Ca5SrS6 (space group No. 12), (010) surface, 6.0 Å slab
functional: HSE06
electron affinity: 2.35 eV

Co2RhRb2S4 (space group No. 69), Fe at the Co position (Fe_Co), 1/8 substitution
functional: HSE06
calculated widest gap near the Fermi level: 1.532 eV
calculated gap between filled and empty levels: 1.532 eV
net spin moment of the cell: 13 μB
largest spin moment on one atom: 2.322 μB

NaIBr3 (space group P-1), (001) surface, 16.1 Å film
functional: HSE06
ionization energy: 7.26 eV

keatite (SiO2), neutral O-site vacancy (V_O) (site 1 of 3), Si-rich limit, 36-atom supercell
functional: SevenNet-l3i5+D3(BJ) (machine-learned potential)
remark: doubtful: it relaxed to a cell whose proportions differ from the given one's by over 8%
formation energy: 1.15 eV